Formula  Symmetry  System  Theory  Remark  Result
bare (0001)-oriented Ru  -  band of the skeletal bend at N bonded to two C and Ta (mixed with the Ta-N stretch of N bonded to two C and Ta; rock of CH3 bonded to N; one mode per cell) at the reacting site after the step Ta(NMe2)5 → Ta(NMe2)4* + NMe2*, slab model with a cell area of 1.0 nm²  r2SCAN+rVV10  such values missed their lab check in r2SCAN+rVV10; the product may have lower forms  ν̃_harm 528 cm⁻¹; harmonic wavenumber ν̃ of the deuterated analogue (D instead of H) 450 cm⁻¹
(101)-oriented alpha-cristobalite SiO2 with 4.9 Q3 Si-OH surface sites per nm²  -  band of the Ge-O stretch of OH bonded to Ge (mixed with the torsion of OH bonded to Ge; one mode per cell) at the reacting site after the step Ge-O-H* + HfCl4 → Ge-O-HfCl3* + HCl (earlier: GeCl4 binds at O-H and loses Cl as HCl, then H2O replaces the grafted group's Cl with OH, releasing HCl (three times)), slab model with a cell area of 1.6 nm²  rev-vdW-DF2  such values missed their lab check in r2SCAN+rVV10; the product may have lower forms; less sure, as it couples to atoms that were held  ν̃_harm 733 cm⁻¹
otherwise H-terminated Si(001)-2×1  -  band of the scissor of GeH2 bonded to two Ge (one mode per cell) at the reacting site after the step Ge2H6(g) → Ge2H5* + H* (at the two atoms of one dimer (bare Si and bare Ge)), slab model with a cell area of 2.4 nm²  rev-vdW-DF2  the product may have lower forms  ν̃_harm 828 cm⁻¹
polar orthorhombic HfO2  No. 29  complex of Hf-site Sr and O-site C (Sr_Hf–C_O), charge +1, at a 3-fold site of O, C1 symmetry, local vibrational mode: the highest of 2  HSE06 at r2SCAN's lattice  its lab check passed, but had no case like this  ν_harm 1127 cm⁻¹
bare (110)-oriented Mo  -  band of the umbrella of CH3 bonded to N (one mode per cell) at the reacting site after the step NMe2* → MeN=CH2* + H* (earlier: NMe2 is adsorbed alone), slab model with a cell area of 1.1 nm²  rev-vdW-DF2  such values missed their lab check in r2SCAN+rVV10; the product may have lower forms  ν̃_harm 1379 cm⁻¹
(0001) face of beta-Si3N4 carrying 6.0 NH2 sites and 6.0 NH sites per nm²  -  band of the skeletal bend at Si bonded to C, N and two O (mixed with the skeletal bend at C bonded to two C and Si; skeletal bend at CH bonded to two C; the 2nd highest in wavenumber of 3 such; one mode per cell) at the reacting site after the step N-H* + SiPh(OMe)3 → N-SiPh(OMe)2* + MeOH, slab model with a cell area of 1.5 nm²  r2SCAN+rVV10  such values missed their lab check in r2SCAN+rVV10; the product may have lower forms; less sure, as it couples to atoms that were held  ν̃_harm 496 cm⁻¹
amorphous InGaZnO4 surface with 6.9 OH groups per nm²  -  band of the bend of OH bonded to two Zn (the highest in wavenumber of 3 such; one mode per cell) at the reacting site before the step O-MoO2Cl* + H2O → O-MoO2(OH)* + HCl (earlier: MoO2Cl2 binds at O-H and loses Cl as HCl), slab model with a cell area of 1.2 nm²  r2SCAN+rVV10  such values missed their lab check in r2SCAN+rVV10; one small patch, and a learned potential made the glass  ν̃_harm 863 cm⁻¹; harmonic wavenumber ν̃ of the deuterated analogue (D instead of H) 631 cm⁻¹
4H-SiC  No. 186  complex of interstitial H and Si-site vanadium, 4H polytype, charge -1, nearly C3v symmetry, local vibrational mode: the 2nd highest of 3  PBEsol at r2SCAN's lattice  -  ν_harm 1221 cm⁻¹
wurtzite GaN  -  complex of a native N interstitial and Ga-site B (N_i–B_Ga), charge 0, Cs symmetry, local vibrational mode: the 2nd highest of 10, shared by the defect's N and B  PBEsol at r2SCAN's lattice  -  ν_harm 947 cm⁻¹